{"formula": "BaNiZn3", "sg": "Cmcm", "xc": "DFT (r2SCAN)", "450 nm reflectance [%]": 55, "550 nm reflectance [%]": 54, "633 nm reflectance [%]": 59, "650 nm reflectance [%]": 60}
{"formula": "hexagonal SnAlV4C2", "sg": "P-6m2, #187", "xc": "DFT (r2SCAN)", "450 nm reflectance [%]": 47, "550 nm reflectance [%]": 51, "633 nm reflectance [%]": 53, "650 nm reflectance [%]": 53}
{"formula": "rhombohedral GaGeSb", "sg": "R-3m, #166", "xc": "r²SCAN+rVV10", "450 nm reflectance [%]": 50, "550 nm reflectance [%]": 46, "633 nm reflectance [%]": 43, "650 nm reflectance [%]": 43}
{"formula": "orthorhombic Ir5La2Ge3", "sg": "Ibam, #72", "xc": "DFT (r2SCAN)", "450 nm reflectance [%]": 45, "550 nm reflectance [%]": 49, "633 nm reflectance [%]": 55, "650 nm reflectance [%]": 55}
{"formula": "monoclinic Pt2Pd6Zr", "sg": "C2/m, #12", "xc": "DFT (r2SCAN)", "450 nm reflectance [%]": 57, "550 nm reflectance [%]": 61, "633 nm reflectance [%]": 65, "650 nm reflectance [%]": 66}
{"formula": "tetragonal Au4Ag5Pt", "sg": "P4/mmm, #123", "xc": "DFT (r2SCAN)", "450 nm reflectance [%]": 49, "550 nm reflectance [%]": 74, "633 nm reflectance [%]": 78, "650 nm reflectance [%]": 79}
{"formula": "monoclinic Al9Ni3Mg", "sg": "C2/m, #12", "xc": "DFT (r2SCAN)", "450 nm reflectance [%]": 65, "550 nm reflectance [%]": 65, "633 nm reflectance [%]": 67, "650 nm reflectance [%]": 67}
{"formula": "MgPd6Al8", "sg": "R-3", "xc": "DFT (r2SCAN)", "450 nm reflectance [%]": 40, "550 nm reflectance [%]": 52, "633 nm reflectance [%]": 50, "650 nm reflectance [%]": 50}
{"formula": "orthorhombic SnBa3Br2", "sg": "Immm, #71", "xc": "r²SCAN+rVV10", "450 nm reflectance [%]": 27, "550 nm reflectance [%]": 27, "633 nm reflectance [%]": 25, "650 nm reflectance [%]": 25}
{"formula": "cubic Ga3FeLa", "sg": "Pm-3m, #221", "xc": "DFT (r2SCAN)", "450 nm reflectance [%]": 46, "550 nm reflectance [%]": 48, "633 nm reflectance [%]": 52, "650 nm reflectance [%]": 53}
{"formula": "tetragonal GaNbIr2", "sg": "I4/mmm, #139", "xc": "DFT (r2SCAN)", "450 nm reflectance [%]": 54, "550 nm reflectance [%]": 52, "633 nm reflectance [%]": 52, "650 nm reflectance [%]": 53}
{"formula": "hexagonal Sc2NS", "sg": "P6_3/mmc, #194", "xc": "DFT (r2SCAN)", "450 nm reflectance [%]": 27, "550 nm reflectance [%]": 33, "633 nm reflectance [%]": 30, "650 nm reflectance [%]": 30}